DFT results

| Crystal | Case | Functional | Remark | Result |
|---|---|---|---|---|
| W(CO)$_{6}$ adsorbate on a clean AlN(10$\bar{1}$0) substrate | adsorbed without dissociation, 1.08/nm² | r2SCAN+rVV10 | at best metastable, as a reacted form is lower in r2SCAN+rVV10; a bond of the surface opens | surface preparation energy (distortion to the adsorption geometry) 4.46 eV; deformation energy of the adsorbate 6.36 eV; interaction energy between the deformed adsorbate and the deformed surface -14.83 eV; non-local dispersion part of the adsorption energy -0.71 eV |
| aniline adsorbed on α-cristobalite SiO2(101) with 4.9 Si-H per nm² | adsorbed without dissociation, 0.61/nm² | r2SCAN+rVV10 | - | surface preparation energy (distortion to the adsorption geometry) 0.03 eV; deformation energy of the adsorbate 0.00 eV; interaction energy between the deformed adsorbate and the deformed surface -0.48 eV; non-local dispersion part of the adsorption energy -0.28 eV |
| HNEtMe adsorbed on Si(111), with one H on each top Si atom | adsorbed without dissociation, 0.87/nm² | r2SCAN+rVV10 | - | surface preparation energy (distortion to the adsorption geometry) 0.01 eV; deformation energy of the adsorbate 0.00 eV; interaction energy between the deformed adsorbate and the deformed surface -0.28 eV; non-local dispersion part of the adsorption energy -0.20 eV |
| C2H4 adsorbed on bare Cu(100) | coverage 0.99 per nm², intact | r2SCAN+rVV10 | - | surface preparation energy (distortion to the adsorption geometry) 0.09 eV; deformation energy of the adsorbate 0.14 eV; interaction energy between the deformed adsorbate and the deformed surface -1.00 eV; non-local dispersion part of the adsorption energy -0.25 eV; ΔZPE of adsorption 0.03 eV; ω$_{max}$ of the adsorbate (harmonic) 3192 cm-1 |
| Mo(CO)6 adsorbed on fluorinated rutile SnO2(110), with 4.7 terminal F and 4.7 bridging F per nm² | coverage 0.78 per nm², intact | r2SCAN+rVV10 | the gap nearly closes, so it's sensitive to the cell and method | surface preparation energy (distortion to the adsorption geometry) 0.06 eV; deformation energy of the adsorbate 0.03 eV; interaction energy between the deformed adsorbate and the deformed surface -0.85 eV; non-local dispersion part of the adsorption energy -0.37 eV |
| CoCp(CO)2 adsorbed on a free monolayer of MoS2, with one top S in 16 missing | adsorbed without dissociation, 0.72/nm² | r2SCAN+rVV10 | at best metastable, as a reacted form is lower in r2SCAN+rVV10 | surface preparation energy (distortion to the adsorption geometry) 0.00 eV; deformation energy of the adsorbate 0.00 eV; interaction energy between the deformed adsorbate and the deformed surface -0.60 eV; non-local dispersion part of the adsorption energy -0.43 eV |
| W(NtBu)2(NMe2)2 adsorbed on bare hexagonal La2O3(0001) | adsorbed without dissociation, 0.62/nm² | r2SCAN+rVV10 | - | surface preparation energy (distortion to the adsorption geometry) 0.48 eV; deformation energy of the adsorbate 1.79 eV; interaction energy between the deformed adsorbate and the deformed surface -4.49 eV; non-local dispersion part of the adsorption energy -1.11 eV |
| RuCp2 adsorbed on bare tetragonal W2N(001), of the β-Mo2N type | adsorbed without dissociation, 0.68/nm² | r2SCAN+rVV10 | partly dissociated, with a bond stretched by over 18%; the surface is metastable, as it has a lower form | surface preparation energy (distortion to the adsorption geometry) 1.11 eV; deformation energy of the adsorbate 10.10 eV; interaction energy between the deformed adsorbate and the deformed surface -15.33 eV; non-local dispersion part of the adsorption energy -1.23 eV |